Calculated properties

r²SCAN+rVV10, from the optical spectrum gives CuHg2 (P4/mmm, No. 123) a free-carrier plasma frequency ω_p of 7.52 eV.
r²SCAN+rVV10, from the optical spectrum predicts that Hf2NH2 (P-3m1) has a free-carrier plasma frequency ω_p of 6.74 eV.
PBEsol, from the optical spectrum gives Cr2B3 (Cmcm, No. 63) (wavelength: 450, thickness: 10) a free-carrier plasma frequency ω_p of 4.17 eV.
r²SCAN, from the optical spectrum gives TaMo4 (I4/mmm) a free-carrier plasma frequency ω_p of 6.54 eV.
PBEsol, from the optical spectrum predicts that PdAs (Fm-3m) (wavelength: 532, thickness: 10) has a free-carrier plasma frequency ω_p of 8.92 eV.
r²SCAN, from the optical spectrum predicts that YCuAl2 (Cmcm, No. 63) has a free-carrier plasma frequency ω_p of 3.00 eV.
r²SCAN+rVV10, from the optical spectrum gives HfBCl (P-3m1, No. 164) a free-carrier plasma frequency ω_p of 3.56 eV.
r²SCAN, from the optical spectrum predicts that BaMg4P (Cmmm, No. 65) has a free-carrier plasma frequency ω_p of 4.03 eV.
r²SCAN+rVV10, from the optical spectrum predicts that Li2Ca3Hf8N12 (R-3m, No. 166) has a free-carrier plasma frequency ω_p of 4.22 eV.
r²SCAN+rVV10, from the optical spectrum predicts that Lu3H2Br4 (P-3m1) has a free-carrier plasma frequency ω_p of 2.66 eV.
r²SCAN+rVV10, from the optical spectrum gives PdBi2 (Fm-3m, No. 225) a free-carrier plasma frequency ω_p of 5.86 eV.
PBEsol, from the optical spectrum predicts that TaVC2 (R-3m, No. 166) (wavelength: 633, thickness: 10) has a free-carrier plasma frequency ω_p of 5.40 eV.